a-InZnO (In:Zn = 1:1), In atom (bonded to 6 O; 3.98 Å from the defect) at an O vacancy (charge +2; the missing O was bonded to 4 In; nearest metals In at 2.2 Å, In at 2.3 Å, In at 2.4 Å, In at 2.8 Å and Zn at 3.2 Å); HSE06 on r²SCAN geometries (remark: such values missed their lab check, which had only other elements; a learned potential made the glass); ¹¹⁵In NQCC (C_Q) -101 MHz
interstitial N near the interface of SiO2 on Si(001) (model 2), 1.3 Å into the Si from interface 1, bonded to 3 Si at charge +1, bonded to 3 Si at charge -1; TASK (remark: one site in one model; shallow levels aren't counted; includes a wider rearrangement of the stack; the defect moves or rebonds away from this site); q(E<sub>F</sub> = E<sub>VBM</sub>), Si 1 e; q at E<sub>F</sub> = E<sub>CBM</sub> of Si -1 e
SnO<sub>2</sub> in P4<sub>2</sub>/mnm, rutile-type structure, uniaxial tension along [001], other stresses relaxed; r2SCAN; strain perpendicular to both the pulling direction and [100] at 1% axial extension -0.3 %; strain perpendicular to both the pulling direction and [100] at 2.5% axial extension -0.9 %; strain perpendicular to both the pulling direction and [100] at 5% axial extension -1.7 %; strain perpendicular to both the pulling direction and [100] at 7.5% axial extension -2.5 %; strain perpendicular to both the pulling direction and [100] at 10% axial extension -3.2 %; strain perpendicular to both the pulling direction and [100] at 12.5% axial extension -4.0 %
rhombohedral Bi<sub>2</sub>Te<sub>3</sub>, Zn<sub>Bi</sub> defect; r²SCAN+rVV10 with HSE06 band edges + a hydrogenic model with r²SCAN's band mass (remark: spin-orbit coupling matters here, and is left out; this method missed its lab check); ε(0/-) − E<sub>v</sub> 0.00 eV; E<sub>c</sub> − ε(0/-) 0.84 eV
zinc-blende GaAs in F-43m, B<sub>Ga</sub>-O<sub>As</sub> pair, charge 0, spin 1/2, about C3v symmetry, nucleus: Ga with 4 As at 2.45 to 2.47 Å, 3.61 Å from the atom with the most spin, mean of 3 alike; HSE06 (remark: this charge is never the stable one; the isotropic part lacks core polarization); ⁶⁹Ga principal hyperfine coupling constant (smallest in magnitude) 290 MHz; intermediate-magnitude principal value of the ⁶⁹Ga hyperfine tensor 293 MHz; ⁶⁹Ga A-tensor eigenvalue of largest magnitude 317 MHz
4H-SiC in P63mc, B on C's site next to Cl on C's site, 4H polytype, charge +1, spin 1/2, on the hexagonal site of C and the quasi-cubic site of C, about Cs symmetry, nucleus: Cl with 4 Si at 2.24 to 2.49 Å, part of the defect, 2.49 Å from the atom with the most spin; r²SCAN on HSE06 geometries; quadrupolar coupling constant C<sub>Q</sub> of chlorine-35 11.6 MHz; integrated spin magnetization in the atom's Voronoi volume 0.015 electrons
surface step SiI<sub>2</sub>OC(CH<sub>3</sub>)(CHC(CH<sub>3</sub>)(O))* → I* + SiIOC(CH<sub>3</sub>)(CHC(CH<sub>3</sub>)(O))* on Ni/Si-terminated NiSi (010) (cell setting b < a < c); harmonic transition-state theory on rev-vdW-DF2 (remark: this method missed its lab check on barriers; the barrier may be too low, as DFT didn't follow the whole path); base-10 logarithm of the forward reaction rate constant in s⁻¹ at 200 °C 10.2; base-10 logarithm of the forward reaction rate constant in s⁻¹ at 300 °C 10.6; base-10 logarithm of the forward reaction rate constant in s⁻¹ at 400 °C 10.9; log10 of the reverse rate constant in s⁻¹ at 300 °C, per site at unit coverages 4.1
monoclinic HfO2(001) between Ti3AlC(001) electrodes, added F atom (bonded to 5 Ti at 2.05 to 2.09 Å; 2.1 Å into the electrode from the electrode's outer plane) at F on C's site (2.1 Å into the electrode from the electrode's outer plane) in a stack; r2SCAN (remark: one small model of the interface; includes a wider rearrangement of the stack; the stack's own moments are left out); ground-state Bader charge of F -0.91 e
bimolecular gas-phase O-transfer step from RuH<sub>2</sub>(PF<sub>3</sub>)<sub>3</sub> + N<sub>2</sub>O to RuH<sub>2</sub>(O)(PF<sub>3</sub>)<sub>3</sub> + N<sub>2</sub>; r²SCAN-D4//ωB97X-D3(BJ) (remark: the same calculation in ωB97M-V missed its lab check on activation energies; a far lower saddle may exist); H(TS) − H(separated reactants) at 298 K for triplet step 2 of 2 117.7 kJ mol⁻¹
Ta4N3 in I4/mmm, Ni on N's site, vacancy-ordered rock-salt structure, the lowest of the inequivalent sites; optB86b-vdW on r²SCAN geometries (remark: not checked against measurements); E<sub>sol</sub>(Ni) vs. bulk Ni and N<sub>2</sub> 4.79 eV
polar orthorhombic (Pca21) ZrO2 with Zn on 6.25% of the cation sites and W on 6.25% of the cation sites, stress-free, one quasi-random Zr28Zn2W2O64 cell, uniform polarization reversal with oxygen crossing the cation planes, through Pbcm; r²SCAN+rVV10 (remark: not checked against measurements); energy barrier for polarization reversal 112.9 meV per formula unit; E<sub>reversed</sub> − E<sub>initial</sub> (dopants fixed in place) 2.7 meV per formula unit; ferroelectric polarization P<sub>s</sub> along c, half of the total reversal 2P_s 68.7 μC cm⁻²
Ge–Si bond-breaking reaction in the etching of SiGe by aqueous OH⁻ with N(CH<sub>3</sub>)<sub>4</sub>⁺, modeled by the Ge(OH)<sub>3</sub>-SiH<sub>3</sub> cluster, associative route in 1 M pre-associated etchant with 3 extra explicit solvent waters; PBE0-D3(BJ)/SMD//B3LYP-D4 (remark: this method missed its lab check); reactant-complex free energy at 25 °C, referenced to the free reactants -10.1 kJ mol⁻¹; Gibbs free energy of the first transition state (Ge-O bond formation) relative to the separated reactants at 25 °C 24.8 kJ mol⁻¹; free energy of intermediate 1 (adduct) at 25 °C with respect to the separated reactants 7.0 kJ mol⁻¹; ΔG of TS2 vs. separated reactants (Ge–Si cleavage, 25 °C) 72.5 kJ mol⁻¹; free energy of intermediate 2, with the bond cleaved and a new group on the centre, relative to the isolated reactants at 25 °C 67.3 kJ mol⁻¹; Gibbs free energy of TS3 (H transfer) relative to the separated reactants at 25 °C 69.3 kJ mol⁻¹
an O dangling bond (backed by two Al) near the interface of amorphous Al2O3 on monolayer MoS2, 1.7 Å into the amorphous Al2O3 from interface 1, total charge 0, reaction: O-H + H′2 → O-H′ + HH′; r²SCAN+rVV10 (remark: one path at one site in one model; an end point may not be fully relaxed; more than one step, with one saddle converged; not checked against measurements); energy of the transition state with respect to a lone neutral passivated site and a free H<sub>2</sub> molecule 1.14 eV
reaction Rh(CH2CHCH2)(CO)2* → Rh(CH2CHCH)(CO)2* + H* on Si-terminated MnP-type RhSi(011) (axes b < a < c) precovered with 3.8 CH2CHCH2 per nm², lateral cell area: 1.58 nm²; harmonic transition-state theory on optB88-vdW//rev-vdW-DF2 (remark: the same calculation in rev-vdW-DF2 missed its lab check on clean surfaces' barriers; the layer has a lower arrangement that the search missed; the barrier may be far too high, as the path may not begin at the reactant's lowest pose; the barrier may be too low, as DFT didn't follow the whole path; any barrier to entering the layer is left out; may be too fast, as any rise to the separated fragments isn't counted); log10 of the reactive sticking coefficient at 300 °C, neglecting site blocking by the layer -3.6
β-Si<sub>3</sub>N<sub>4</sub> (0001) with surface densities of 6.0 nm⁻² for NH<sub>2</sub> and 6.0 nm⁻² for NH, C atom (in a molecule with no bond to the surface; bonded to 2 H, C and Ru; one of 2 alike) of intact adsorbed (2,4-dimethylpentadienyl)(ethylcyclopentadienyl)ruthenium, surface coverage 0.67 nm⁻²; r²SCAN on r²SCAN+rVV10 geometries; ground-state Bader charge of C -0.07 e; Bader charge of C with the core hole (hole charge included) -1.16 e; increase in the adsorbate's Bader electron population with the core hole (an overestimate of the charge transfer) 0.05; range (max − min) of C 1s shifts over like atoms in the initial-state approximation 0.14 eV
melt-quenched amorphous InGaZnO<sub>4</sub> (quench rate 3 K/ps), metal with a share of the trapped electrons at an O vacancy (charge 0); LAK on r²SCAN geometries (remark: such values missed their lab check; a learned potential made the glass); average absolute value of e²qQ/h (C_Q) for ⁷¹Ga at 20 such sites occupied by gallium 22.1 MHz; ⁷¹Ga QCC magnitude (C_Q), min. of 20 sites where the metal is Ga 9.7 MHz; max abs(C_Q) of ⁷¹Ga for 20 sites with Ga as that atom 49.2 MHz; standard deviation (1σ) of the magnitude of the ⁷¹Ga quadrupolar coupling constant C_Q over 20 sites where that atom is Ga 9.1 MHz
TiSi<sub>2</sub>O<sub>6</sub> with an amorphous structure, one CO molecule, energetically preferred site in one glass model, centered 2.5 Å from the nearest atom of the unperturbed network, closest approach C–Ti at 2.41 Å; r²SCAN+rVV10 (remark: not checked against measurements; a learned potential made the glass; bonds of the glass change; counted from a lower form of the glass); binding energy of the dissolved species in the host (free gas as zero, negative if bound) -0.46 eV; ZPE correction to the solution energy 0.07 eV
N<sub>2</sub>H<sub>4</sub>* dissociating to NH<sub>2</sub>NH* + H* on Ru(10-15) at 1.2 chd/nm², 1.69 nm² cell, chd: 1,3-cyclohexadiene; harmonic transition-state theory on RPBE//rev-vdW-DF2; base-10 logarithm of the forward reaction rate constant in s⁻¹ at 200 °C 3.9; base-10 logarithm of the forward reaction rate constant in s⁻¹ at 300 °C 5.5; base-10 logarithm of the forward reaction rate constant in s⁻¹ at 400 °C 6.7; log10 of the reverse rate constant in s⁻¹ at 300 °C, per site at unit coverages -0.1
reaction Mo(C6H6)2* → Mo(cyclo[CCHCHCHCHCH])(C6H6)* + H* on Si-terminated tetragonal MoSi2(112) precovered with 4.8 H per nm², lateral cell area: 1.65 nm²; rev-vdW-DF2 (remark: this method missed its lab check on clean surfaces' barriers; the surface itself rearranges; any barrier to entering the layer is left out); transition-state energy referenced to the vapour-phase reactant 0.11 eV
B at the coincidence interface of Rh(111) with β-Si3N4(0001), one solute atom per 1.56 nm², matched at 25:3 surface cells, rotated by 30°, Si3N4 strained by 2% and 2%; r2SCAN (remark: this method missed its lab check; an idealized interface, with no sites tried inside the Si3N4; the fracture surfaces are metastable; the host has moments that may be an artifact; includes a transfer of charge that parted faces wouldn't have); Rice-Wang embrittlement energy per solute atom, signed negative for embrittlers and positive for cohesion enhancers, solute ending up on the Si<sub>3</sub>N<sub>4</sub> fracture surface 0.68 eV; ΔW<sub>sep</sub>/A, solute on the Si<sub>3</sub>N<sub>4</sub> fracture surface 0.07 J/m2
trifluoroacetylacetone (enol) adsorbed on bare C54-TiSi2(001), non-dissociative adsorption, θ = 0.64 nm⁻²; optB88-vdW (remark: not checked against measurements; the thin slab distorts; the surface is metastable, as it has a lower form); binding energy to the surface (negative if bound) -2.95 eV
Si<sub>4</sub>O<sub>5</sub>N<sub>2</sub> on (001) silicon, Si atom (bonded to 3 O at 1.59 to 1.78 Å and 1 Si at 2.32 Å; 1.7 Å from the defect's centre; 0.9 Å into the amorphous Si4O5N2 from the interface) at an N vacancy (charge +1; 1.9 Å into the amorphous Si4O5N2 from the interface) in a stack; PBEsol ΔSCF on HSE06 geometries (remark: atoms' shifts narrowly missed their lab check; one small model of the interface; atoms move off their sites; the frozen core made Si's shifts 12% too large in test molecules; includes this model's interface dipole); Si 2p binding energy minus its mean over interior atoms of the silicon without the defect 3.02 eV; Si 2p initial-state shift with respect to the average binding energy in the interior of the silicon without the defect 1.82 eV; screening contribution to the Si 2p binding-energy shift with respect to the average inside the silicon without the defect 1.20 eV
amorphous Hf2Si2O5N2, reaction Si-N + HBr → Si-Br + H-N of one molecule with one Si-N bond, at one 1.75 Å bond picked for a low transition state and as typical, with the attacked Si bonded to 2 O and 2 N, and the leaving N to 3 Si at angles of 110° and 120° to the bond; rev-vdW-DF2 on r²SCAN+rVV10 geometries (remark: barely checked against measurements; a learned potential made the glass; other bonds change too; probably about 0.2 eV too low, to judge by coupled cluster on molecules; the search is unsure in glasses with a metal; the attacked bond doesn't fully break; a higher saddle may lie on the way); saddle-point energy (isolated molecule + pristine glass taken as zero) 1.89 eV
O vacancy near the HfO<sub>2</sub>/SiO<sub>2</sub>/Si<sub>0.75</sub>Ge<sub>0.25</sub>(001) interface (Si<sub>0.75</sub>Ge<sub>0.25</sub> strained to Si), 2.6 Å into the amorphous SiO2 from interface 1, the upper (001) face of Si0.75Ge0.25 against SiO2, total charge 0, reaction: among the atoms of Si-Si + a free H atom, a step that breaks Si-H and forms Si-Si and Si-H; r²SCAN+rVV10 (remark: one path at one site in one model; not checked against measurements); FS energy w.r.t. neutral site + H atom at infinite separation -2.82 eV